First-principles data

Experiment gives undoped ISbTe (phase not stated) an optical gap of 1.28 eV (in the basal plane, E perpendicular to c).
Q: What does LDA give for neutral tellurium on the antimony site (TeSb) in monoclinic ISbTe (C2/m) (36-atom cell) (remark: doubtful)?
A: The theoretical width of the largest electronic gap close to E$_{F}$ is 0.310 eV.

Task: estimate the HSE06 result for trigonal N$_{2}$VW (P3m1).
Answer: electronic density of states near the Fermi level (within about 0.4 eV) 0.352 states/eV per atom

Q: What does SOGGA give for gallium at the molybdenum position (GaMo) in γ-CMo (P$\bar{6}$m2) (1 in 18)?
A: The substitution energy E$_{sub}$ is 4.2 eV.

Task: estimate the HSE06+D3(BJ) result for chlorine at the sulfur position (ClS) (site 3 of 7) in triclinic S$_{7}$TaTeW$_{3}$ (P1) (1 in 14).
Answer: substitution energy E$_{sub}$ -0.1 eV

Q: What does r²SCAN give for orthorhombic MoPt$_{3}$ (Pmmm)?
A: The electronic density of states near the Fermi level (within about 0.4 eV) is 0.738 states/eV per atom.

Q: What does HSE06 give for In2GaP3 (Pmn21)?
A: The theoretical width of the largest electronic gap close to E$_{F}$ is 1.649 eV and the theoretical highest occupied to lowest unoccupied eigenvalue gap is 1.649 eV.

Q: What does PET-OMAD-S (machine-learned potential) give for tetragonal As$_{2}$SrZn$_{2}$ (I4/mmm)?
A: The E$_{f}$ is -0.6 eV per atom.

Task: estimate the WC result for Sr2ZrMnO6 (Fm-3m) (remark: not the ground state).
Answer: theoretical band gap E$_{g}$ 1.3 eV

Task: estimate the PBEsol result for a neutral carbon vacancy defect (VC) in monoclinic CGe$_{5}$Si$_{2}$ (Pm) (32-atom cell).
Answer: electronic density of states near the Fermi level (within about 0.4 eV) 0.203 states/eV per atom

Task: estimate the PBEsol result for the (11$\bar{2}$0) facet of rhombohedral CoCu$_{2}$Pt$_{2}$ (R3m) (8.0 Å film).
Answer: electronic density of states near the Fermi level (within about 0.2 eV) 0.890 states/eV per atom, electron spin polarization in an energy window around E$_{F}$ -46.08 % and highest spin magnetic moment among all atomic sites 1.982 Bohr magnetons

Task: estimate the rVV10 result for Br substituting for I in Cr2Se2ClI (Pmm2) (1 in 4).
Answer: theoretical highest occupied to lowest unoccupied eigenvalue gap 0.121 eV

Task: estimate the r2SCAN+D3(BJ) result for a two-dimensional crystal of trigonal In$_{2}$Se$_{4}$Zn (P3m1) (2 layers) (remark: doubtful: the k-mesh, or the interpolation on it, may be too coarse).
Answer: workfunction 6.8 eV

Task: estimate the HSE06 result for monoclinic Cu$_{3}$Pd$_{5}$Sn$_{3}$ (Cm).
Answer: average volume per atom 16 Å³/atom

Q: What does mBEEF give for trigonal N$_{6}$NbTi$_{4}$Zr (P3m1)?
A: The electronic density of states near the Fermi level (within about 0.4 eV) is 0.405 states/eV per atom.

Task: estimate the vdW-DF-cx result for monoclinic AsLi$_{3}$SSe$_{3}$ (Cm).
Answer: harmonic average of the effective mass of holes over crystal directions 1.111 m_e

Task: estimate the HSE06 result for the (10$\bar{1}$0) facet of trigonal CoFeNi$_{2}$ (P$\bar{3}$m1) (6.4 Å film).
Answer: electronic density of states near the Fermi level (within about 0.2 eV) 0.297 states/eV per atom, electron spin polarization in an energy window around E$_{F}$ -27.56 % and highest spin magnetic moment among all atomic sites 3.272 Bohr magnetons

Task: estimate the optPBE-vdW result for hexagonal BrLa$_{5}$Sn$_{3}$ (P6$_{3}$/mcm).
Answer: electronic density of states near the Fermi level (within about 0.4 eV) 0.858 states/eV per atom

Task: estimate the HSE06 result for Nb substituting for V in Ta5VSn2 (P-4m2) (1 in 4).
Answer: substitution energy E$_{sub}$ -0.4 eV

Q: What does PBEsol give for orthorhombic ordered In$_{0.5}$Ga$_{0.5}$Te$_{0.25}$S$_{0.75}$ (Fmm2)?
A: The E$_{f}$ is -0.4 eV per atom.

Task: estimate the PBEsol result for vanadium at the molybdenum position in monoclinic Hg$_{2}$Mo$_{2}$O$_{7}$ (P2/c) (1 in 8) (remark: doubtful: this method may have relaxed the cell to another structure than the given one).
Answer: substitution energy E$_{sub}$ 0.7 eV

Task: estimate the PBEsol result for a substitutional rubidium impurity at the potassium site (site 2 of 3) in monoclinic K$_3$NaCu$_2$P$_2$ (Pm, No. 6) (sublattice concentration 1/12).
Answer: substitution energy E$_{sub}$ 0.2 eV

Q: What does PBEsol+DMFT give for silicon at the arsenic position (SiAs) in triclinic As$_{2}$Cu$_{3}$O$_{8}$ (P$\bar{1}$) (1 in 4) (remark: not the ground state)?
A: The maximum long-time d-shell magnetic moment in the paramagnetic phase is 0.927 Bohr magnetons and the maximum instantaneous local moment of a d shell is 0.982 Bohr magnetons.

Task: estimate the r2SCAN+rVV10 result for a two-dimensional crystal of trigonal Ga$_{2}$Mg$_{2}$S$_{5}$ (P$\bar{3}$m1) (1 layer).
Answer: electron affinity χ 3.8 eV

Q: What does PBEsol give for a (0001) film of Mg2CuAl (about 13 Å thick (on the ordered crystal's own axes), with Ca for the outermost Mg)?
A: The ⟨d$_{NN}$⟩ is 2.704 Å, the thickness between the outermost atoms is 12.05 Å and the nearest-neighbour distance from a substitution site to the rest of the slab is 3.124 Å.

Q: What does r2SCAN+D3(BJ) give for monoclinic Hf$_{2}$N$_{6}$YZr$_{3}$ (C2/m)?
A: The average volume per atom is 12 Å³/atom.

Q: What does MS1 give for neutral lanthanum on the silver site (LaAg) in monoclinic AgBaLaS$_{3}$ (C2/m) (36-atom cell, from the pure elements) (remark: doubtful: it includes the strain energy of another functional's geometry)?
A: The formation energy is -2.1 eV.

Q: What does MACE-MPA-0 (machine-learned potential) give for Pt substituting for Au (site 2 of 2) in Au (C2/m) (1 in 27)?
A: The substitution energy E$_{sub}$ is 0.1 eV.

Task: estimate the PBEsol result for a neutral copper interstitial ($\mathrm{Cu_{i}}$) in orthorhombic CuSc$_{3}$ (Immm) (36-atom cell).
Answer: electronic density of states near the Fermi level (within about 0.4 eV) 1.154 states/eV per atom

Q: What does LDA give for the (010) surface of BeHgS2 (Pmn21) (7.6 Å film)?
A: The VBM depth below vacuum is 5.7 eV.

Q: What does rSCAN give for orthorhombic AlN$_{7}$Sc$_{6}$ (Immm) (remark: doubtful: it includes the strain energy of another functional's geometry)?
A: The E$_{f}$ is -2.1 eV per atom.

Q: What does r²SCAN give for the (010) facet of monoclinic AlBMn (C2/m) (5.8 Å film)?
A: The ⟨d$_{NN}$⟩ is 1.971 Å, the slab thickness between the outermost nuclei is 4.712 Å and the closest atom–atom distance is 1.613 Å.

Q: What does PBEsol give for LiBa4Ru3O12 (Im-3m) (remark: not the ground state)?
A: The lattice parameter along the a axis is 7.959 Å.